Calculated properties

PBEsol on HSE06 geometries predicts that the Mn–N complex (Mn_Ga–Nᵢ) in wurtzite gallium(III) nitride (No. 186) (charge -1, spin 2, about Cs symmetry, nucleus: Ga with 4 N at 1.85 to 1.94 Å, 3.36 Å from the atom with the most spin, mean of 2 alike) (remark: the isotropic part lacks core polarization) has an A_iso(⁶⁹Ga) of 22.1 MHz and a dipolar hyperfine coupling T(⁶⁹Ga) (A∥ = A_iso + 2T) of 1.12 MHz.
DD-PBE0 on HSE06 geometries predicts that an Ir-for-Ga substitution (Ir_Ga) in zincblende gallium(III) arsenide (No. 216) (charge +1, spin 1/2, about C3v symmetry, nucleus: Ga with 4 As at 2.45 to 2.46 Å, 7.02 Å from the atom with the most spin, mean of 3 alike) (remark: sensitive to the k-mesh; rough, as it's sensitive to the k-mesh; the isotropic part lacks core polarization) has an A_iso(⁶⁹Ga) of 22.9 MHz and a dipolar hyperfine coupling T(⁶⁹Ga) (A∥ = A_iso + 2T) of 0.99 MHz.
HSE06 hybrid DFT gives Ca on Ga's site in β-Ga2O3 (C2/m) (charge 0, spin 1/2, on the Ga site with 6 O at a mean 2.00 Å, about C1 symmetry, nucleus: Ga with 6 O at 1.94 to 2.07 Å, 2.07 Å from the atom with the most spin) (remark: the isotropic part lacks core polarization) an A_iso(⁶⁹Ga) of -44.1 MHz and a dipolar hyperfine coupling T(⁶⁹Ga) (A∥ = A_iso + 2T) of -0.50 MHz.
DD-PBE0 on HSE06 geometries gives the O–S complex (O_P–S_P) in zincblende gallium(III) phosphide (charge +1, spin 1/2, about Cs symmetry, nucleus: Ga with 4 P at 2.35 to 2.36 Å, 3.93 Å from the atom with the most spin, mean of 2 alike) (remark: this charge is never the stable one; the isotropic part lacks core polarization) an A_iso(⁶⁹Ga) of 83.1 MHz and a dipolar hyperfine coupling T(⁶⁹Ga) (A∥ = A_iso + 2T) of 5.37 MHz.